Simulation summary

Compound  System  Theory  Remark  net Ru GPC at 100 °C [atoms/nm²]
ruthenium thermal ALD on the Ru(101̄5) surface by alternating Ru(DMBD)(CO)₃ and H₂O pulses  doses: 10 Pa for 2 s then 100 Pa for 10 s, with 5 s purges, dmbd: 2,3-dimethylbutadiene  a mean-field microkinetic model on optB88-vdW//rev-vdW-DF2 (worse than guessing on published processes)  this model missed its lab check; every site acts as a step edge in the model; the model has no sink for the precursor's carbon, so any that stays limits growth; no growth of Ru, with solid C favoured; that may be false, as this functional puts deposition too far uphill  0.00